Simulation summary

According to HSE06, the (11-20) surface plane of ordered YTe0.5S0.5 (R3m) (4.0 Å thick film) (remark: doubtful: it includes the strain energy of another functional's geometry) has a surface energy of 0.8 J m-2.

At the EAM (force field) level, the (0001) surface of Ti3Mo2 (R-3m) (4.6 Å film) shows a surface energy of 1.9 J m-2.

According to MACE-MPA-0 (machine-learned potential), the (101) surface plane of Rb2Hg2SnI4 (I4/mmm) (6.3 Å thick film) has a surface energy of 0.1 J m-2.

According to HSE06, the (001) surface of Mn3Ni2 (P4/mmm) (7.6 Å film) (remark: doubtful: it includes the strain energy of another functional's geometry) has a surface energy of 3.1 J m-2.

According to SevenNet-0 (machine-learned potential), the (10-11) surface of CaZrO3 (R-3) (9.2 Å film) has a surface energy of 1.1 J m-2.

According to PBEsol, the (001) surface of ScBiO3 (P21/c) (3.8 Å film) has a surface energy of 0.5 J m-2.

According to LDA, the (11-20) surface of Zr3C2 (R-3m) (9.9 Å film) (remark: doubtful: it includes the strain energy of another functional's geometry) has a surface energy of 2.8 J m-2.

At the HSE06 level, the (11-20) surface plane of Hf4ZnInC2 (P-6m2) (6.5 Å thick film) (remark: doubtful: it includes the strain energy of another functional's geometry) shows a surface energy of 2.2 J m-2.

According to PBEsol, the (110) surface of CaZnAs (C2/m) (11.6 Å film) has a surface energy of 1.1 J m-2.

At the r2SCAN+SOC level, the (001) surface plane of MgScPt (Pnma) (4.1 Å thick film) shows a surface energy of 1.1 J m-2.

According to LDA, the (10-10) surface plane of Y3NiSn5 (P-62m) (19.9 Å thick film) (remark: doubtful: it includes the strain energy of another functional's geometry) has a surface energy of 0.7 J m-2.

According to EAM (force field), the (110) surface plane of Fe5Pt4Ni (Pmmm) (4.3 Å thick film) has a surface energy of 2.3 J m-2.

According to HSE06, the (110) surface plane of LaCoPdSb2 (P4/nmm) (6.8 Å thick film) (remark: doubtful: it includes the strain energy of another functional's geometry) has a surface energy of 1.1 J m-2.

At the HSE03 level, the (110) surface plane of ordered PbS0.5Se0.5 (P4/nmm) (12.3 Å thick film) (remark: doubtful: it includes the strain energy of another functional's geometry) shows a surface energy of 0.1 J m-2.

According to BEEF-vdW, the (001) surface of LaRh4In6 (I-42m) (14.9 Å film) (remark: doubtful: it includes the strain energy of another functional's geometry) has a surface energy of 1.0 J m-2.

According to r2SCAN+rVV10, the (100) surface plane of HfMn2P2 (I4/mmm) (7.6 Å thick film) (remark: doubtful: it includes the strain energy of another functional's geometry) has a surface energy of 2.3 J m-2.

According to PBEsol, the (11-20) surface plane of Mn3Fe4 (R3m) (4.9 Å thick film) (remark: not the ground state; doubtful) has a surface energy of 3.3 J m-2.

At the PET-OMAD-S (machine-learned potential) level, the (110) surface of Zr2Al3 (P4/m) (4.7 Å film) shows a surface energy of 2.1 J m-2.

At the PBEsol level, the (001) surface of La4RhIn (C2/c) (8.4 Å film) shows a surface energy of 1.0 J m-2.

According to MS1, the (10-10) surface plane of Na3Sr3Sb2Bi (P-62m) (21.3 Å thick film) (remark: doubtful: it includes the strain energy of another functional's geometry) has a surface energy of 0.6 J m-2.

According to PBEsol, the (110) surface plane of Nb2CN (Cmc2_1) (12.4 Å thick film) has a surface energy of 2.8 J m-2.

At the LDA level, the (010) surface plane of La5NiTe2 (Pbam) (6.3 Å thick film) (remark: doubtful: it includes the strain energy of another functional's geometry) shows a surface energy of 0.9 J m-2.

At the r2SCAN level, the (001) surface plane of LaIr4B4 (P4_2/n) (4.0 Å thick film) shows a surface energy of 2.0 J m-2.

According to WC, the (010) surface plane of Mg4La2PtPd (Amm2) (8.5 Å thick film) (remark: doubtful: it includes the strain energy of another functional's geometry) has a surface energy of 1.2 J m-2.